First-principles data

When antipolar orthorhombic (Pbca) HfO₂ doped with 6.25 cat.% Sr, charge-compensated by oxygen vacancies on 3.12% of the O sites (clamped to the polar phase's (001) plane at -2% biaxial strain, in its own lowest orientation, one quasi-random Hf30Sr2O62 cell) is calculated with HSE06 on r2SCAN+rVV10 geometries (remark: not checked against measurements), the energy difference from the polar Pca2_1 film, E − E_film(Pca2_1) is -62.9 meV per formula unit.

We ran DFT-PBEsol on Hf₀.₅Zr₀.₅O₂ in space group Pca2₁ (No. 29) (clamped to the polar phase's (101) plane at 0% biaxial strain, in its own lowest orientation, one quasi-random Hf16Zr16O64 cell) (remark: not checked against measurements) and found that its energy difference from the polar Pca2_1 film, E − E_film(Pca2_1) is 0.0 meV per formula unit.

When P42/nmc-phase Hf₀.₅Zr₀.₅O₂ whose cation sites are 6.25% Ca and whose O sites are 3.12% vacant, the vacancies compensating the dopant (clamped to the polar phase's (111) plane at 0% biaxial strain, in its own lowest orientation, one quasi-random Hf15Zr15Ca2O62 cell) is calculated with DFT (LDA) (remark: the same calculation in r2SCAN+rVV10 missed its lab check; the tetragonal cell is distorted, and is tetragonal only on average), the energy difference from the polar Pca2_1 film, E − E_film(Pca2_1) is -24.7 meV per formula unit.

We ran DFT (LDA) on polar orthorhombic (Pca21) Hf₀.₅Zr₀.₅O₂ with Ga on 12.5% of the cation sites and compensating vacancies on 3.12% of the O sites (clamped to the polar phase's (001) plane at +2% biaxial strain, in its own lowest orientation, one quasi-random Hf14Zr14Ga4O62 cell) (remark: not checked against measurements; the polar phase is strongly distorted) and found that its energy difference from the polar Pca2_1 film, E − E_film(Pca2_1) is -13.7 meV per formula unit.

We ran DFT-r2SCAN on polar orthorhombic (Pca21) HfO₂ with Y on 6.25% of the cation sites and compensating vacancies on 1.56% of the O sites (clamped to the polar phase's (111) plane at +3% biaxial strain, in its own lowest orientation, one quasi-random Hf30Y2O63 cell) (remark: not checked against measurements) and found that its energy difference from the polar Pca2_1 film, E − E_film(Pca2_1) is 0.0 meV per formula unit.

We ran DFT (LDA) on antipolar orthorhombic (Pbca) Hf₀.₅Zr₀.₅O₂ doped with 3.12 cat.% Ba, charge-compensated by oxygen vacancies on 1.56% of the O sites (clamped to the polar phase's (111) plane at +3% biaxial strain, in its own lowest orientation, one quasi-random Zr16Hf15BaO63 cell) (remark: not checked against measurements) and found that its energy difference from the polar Pca2_1 film, E − E_film(Pca2_1) is 1.4 meV per formula unit.

We ran HSE06 on r2SCAN+rVV10 geometries on tetragonal (P42/nmc) HfO₂ doped with 12.5 at.% Ti (cation basis) (clamped to the polar phase's (111) plane at -2% biaxial strain, in its own lowest orientation, one quasi-random Hf28Ti4O64 cell) (remark: the same calculation in r2SCAN+rVV10 missed its lab check; the tetragonal cell is distorted, and is tetragonal only on average) and found that its energy difference from the polar Pca2_1 film, E − E_film(Pca2_1) is -12.2 meV per formula unit.

When monoclinic (P21/c) Hf0.5Zr0.5O2 with La on 6.25% of the cation sites and Ta on 6.25% of the cation sites (clamped to the polar phase's (001) plane at -2% biaxial strain, in its own lowest orientation, one quasi-random Hf14Zr14La2Ta2O64 cell) is calculated with HSE06 on r2SCAN+rVV10 geometries (remark: not checked against measurements), the energy difference from the polar Pca2_1 film, E − E_film(Pca2_1) is -36.5 meV per formula unit.

We ran DFT-r2SCAN on antipolar orthorhombic (Pbca) ZrO₂ doped with 6.25 cat.% Nd, charge-compensated by oxygen vacancies on 1.56% of the O sites (clamped to the polar phase's (111) plane at -2% biaxial strain, in its own lowest orientation, one quasi-random Zr30Nd2O63 cell) (remark: not checked against measurements) and found that its energy difference from the polar Pca2_1 film, E − E_film(Pca2_1) is -0.5 meV per formula unit.

We ran HSE06 on r2SCAN+rVV10 geometries on antipolar orthorhombic (Pbca) HfO₂ doped with 6.25 cat.% Mg, charge-compensated by oxygen vacancies on 3.12% of the O sites (clamped to the polar phase's (111) plane at -2% biaxial strain, in its own lowest orientation, one quasi-random Hf30Mg2O62 cell) (remark: not checked against measurements) and found that its energy difference from the polar Pca2_1 film, E − E_film(Pca2_1) is -21.4 meV per formula unit.

We ran DFT (LDA) on polar orthorhombic (Pca21) HfO2 with Y on 6.25% of the cation sites and Ta on 6.25% of the cation sites (clamped to the polar phase's (001) plane at +2% biaxial strain, in its own lowest orientation, one quasi-random Hf28Y2Ta2O64 cell) (remark: not checked against measurements) and found that its energy difference from the polar Pca2_1 film, E − E_film(Pca2_1) is -11.0 meV per formula unit.

We ran r2SCAN+rVV10 on non-polar orthorhombic (Pbcn) HfO2 with Ce on 12.5% of the cation sites (clamped to the polar phase's (111) plane at +2% biaxial strain, in its own lowest orientation, one quasi-random Hf28Ce4O64 cell) (remark: not checked against measurements) and found that its energy difference from the polar Pca2_1 film, E − E_film(Pca2_1) is 38.5 meV per formula unit.

When Sr-doped monoclinic Hf₀.₅Zr₀.₅O₂ (P21/c) with Sr on 3.12% of cation sites and charge-compensating vacancies on 1.56% of O sites (clamped to the polar phase's (001) plane at -3% biaxial strain, in its own lowest orientation, one quasi-random Zr16Hf15SrO63 cell) is calculated with DFT-r2SCAN (remark: not checked against measurements), the energy difference from the polar Pca2_1 film, E − E_film(Pca2_1) is -31.2 meV per formula unit.

We ran DFT (LDA) on tetragonal (P42/nmc) Hf0.5Zr0.5O2 with Be on 3.12% of the cation sites and compensating vacancies on 1.56% of the O sites (clamped to the polar phase's (001) plane at -2% biaxial strain, in its own lowest orientation, one quasi-random Zr16Hf15BeO63 cell) (remark: the same calculation in r2SCAN+rVV10 missed its lab check) and found that its energy difference from the polar Pca2_1 film, E − E_film(Pca2_1) is -5.3 meV per formula unit.

When Ca-doped monoclinic HfO₂ (P21/c) with Ca on 6.25% of cation sites and charge-compensating vacancies on 3.12% of O sites (clamped to the polar phase's (001) plane at +2% biaxial strain, in its own lowest orientation, one quasi-random Hf30Ca2O62 cell) is calculated with DFT (LDA) (remark: not checked against measurements), the energy difference from the polar Pca2_1 film, E − E_film(Pca2_1) is -63.4 meV per formula unit.

When Pca2₁ HfO₂ with 6.25% Ti on the cation sites (clamped to the polar phase's (111) plane at -2% biaxial strain, in its own lowest orientation, one quasi-random Hf30Ti2O64 cell) is calculated with HSE06 on r2SCAN+rVV10 geometries (remark: not checked against measurements), the energy difference from the polar Pca2_1 film, E − E_film(Pca2_1) is -0.7 meV per formula unit.

We ran DFT-r2SCAN on polar orthorhombic (Pca21) Hf0.5Zr0.5O2 with Sn on 6.25% of the cation sites (clamped to the polar phase's (111) plane at 0% biaxial strain, in its own lowest orientation, one quasi-random Hf15Zr15Sn2O64 cell) (remark: not checked against measurements) and found that its energy difference from the polar Pca2_1 film, E − E_film(Pca2_1) is 0.0 meV per formula unit.

We ran DFT (LDA) on Ga-doped monoclinic ZrO₂ (P21/c) with Ga on 6.25% of cation sites and charge-compensating vacancies on 1.56% of O sites (clamped to the polar phase's (001) plane at -2% biaxial strain, in its own lowest orientation, one quasi-random Zr30Ga2O63 cell) (remark: not checked against measurements) and found that its energy difference from the polar Pca2_1 film, E − E_film(Pca2_1) is -21.1 meV per formula unit.

When antipolar orthorhombic (Pbca) ZrO₂ doped with 6.25 cat.% In, charge-compensated by oxygen vacancies on 1.56% of the O sites (clamped to the polar phase's (001) plane at -2% biaxial strain, in its own lowest orientation, one quasi-random Zr30In2O63 cell) is calculated with DFT-PBEsol (remark: not checked against measurements), the energy difference from the polar Pca2_1 film, E − E_film(Pca2_1) is -38.4 meV per formula unit.

We ran DFT-PBEsol on tetragonal (P42/nmc) Hf₀.₅Zr₀.₅O₂ doped with 12.5 at.% Ti (cation basis) (clamped to the polar phase's (001) plane at -2% biaxial strain, in its own lowest orientation, one quasi-random Hf14Zr14Ti4O64 cell) (remark: the same calculation in r2SCAN+rVV10 missed its lab check; the tetragonal cell is distorted, and is tetragonal only on average) and found that its energy difference from the polar Pca2_1 film, E − E_film(Pca2_1) is 8.9 meV per formula unit.

We ran DFT (LDA) on polar orthorhombic (Pca21) HfO₂ with Sc on 6.25% of the cation sites and compensating vacancies on 1.56% of the O sites (clamped to the polar phase's (111) plane at +1% biaxial strain, in its own lowest orientation, one quasi-random Hf30Sc2O63 cell) (remark: not checked against measurements) and found that its energy difference from the polar Pca2_1 film, E − E_film(Pca2_1) is 0.0 meV per formula unit.

When O-deficient monoclinic ZrO₂ (P21/c) with 1.56% of O sites vacant and uncompensated (clamped to the polar phase's (111) plane at +2% biaxial strain, in its own lowest orientation, Zr32O63 cell) is calculated with DFT-r2SCAN (remark: not checked against measurements), the energy difference from the polar Pca2_1 film, E − E_film(Pca2_1) is -13.7 meV per formula unit.

We ran DFT-r2SCAN on antipolar orthorhombic (Pbca) HfO₂ co-doped with 6.25 cat.% Al and 6.25 cat.% Nb (clamped to the polar phase's (001) plane at 0% biaxial strain, in its own lowest orientation, one quasi-random Hf28Al2Nb2O64 cell) (remark: not checked against measurements) and found that its energy difference from the polar Pca2_1 film, E − E_film(Pca2_1) is 16.3 meV per formula unit.

When P42/nmc-phase HfO₂ whose cation sites are 6.25% Nd and whose O sites are 1.56% vacant, the vacancies compensating the dopant (clamped to the polar phase's (111) plane at +2% biaxial strain, in its own lowest orientation, one quasi-random Hf30Nd2O63 cell) is calculated with DFT (LDA) (remark: the same calculation in r2SCAN+rVV10 missed its lab check; the tetragonal cell is distorted, and is tetragonal only on average), the energy difference from the polar Pca2_1 film, E − E_film(Pca2_1) is 4.9 meV per formula unit.

When P42/nmc-phase HfO₂ whose cation sites are 12.5% La and whose O sites are 3.12% vacant, the vacancies compensating the dopant (clamped to the polar phase's (111) plane at 0% biaxial strain, in its own lowest orientation, one quasi-random Hf28La4O62 cell) is calculated with DFT-PBEsol (remark: the same calculation in r2SCAN+rVV10 missed its lab check; the tetragonal cell is distorted, and is tetragonal only on average; nearer to cubic than to tetragonal), the energy difference from the polar Pca2_1 film, E − E_film(Pca2_1) is -16.7 meV per formula unit.

When antipolar orthorhombic (Pbca) Hf₀.₅Zr₀.₅O₂ doped with 6.25 cat.% Er, charge-compensated by oxygen vacancies on 1.56% of the O sites (clamped to the polar phase's (111) plane at +2% biaxial strain, in its own lowest orientation, one quasi-random Hf15Zr15Er2O63 cell) is calculated with DFT-r2SCAN (remark: not checked against measurements), the energy difference from the polar Pca2_1 film, E − E_film(Pca2_1) is -4.9 meV per formula unit.